DFT results

formula & space group & theory & unit-cell parameter a [Å] & unit-cell parameter b [Å] & c [Å] & ρ_calc [g/cm3] & average nearest-neighbor distance [Å] & conventional-cell β [degrees] \\
\hline
ordered WGe0.8Si1.2 & Cm & PBEsol & 12.58 & 3.246 & 10.27 & 10.92 & 2.608 & 90.05 \\